Simulation summary

Nb7Ni6 mu phase by PET-OMAD-S (machine-learned potential) → cell volume per atom 14.1 Å3/atom
orthorhombic Au7Cu2In2 [Immm], -1.5% biaxial strain in the (001) plane by r²SCAN → cell volume per atom 17.7 Å3/atom